Calculated properties

DFT-LDA predicts that In2AlGaS4 in I-42m (on the lattice of In2AlGaSe4) has a calculated band gap of 0.0 eV.

DFT (PBEsol) predicts that TiNb2Pt in Ama2 has an energy of formation of -0.5 eV per atom.

hybrid DFT (HSE06) gives La2CuZnSi2 in P-6m2 (remark: doubtful: it includes the strain energy of another functional's geometry) an energy of formation of -0.7 eV per atom.

v2-sregTM predicts that ZrPdGe in F-43m (on the lattice of TiPdGe) has a calculated band gap of 0.7 eV.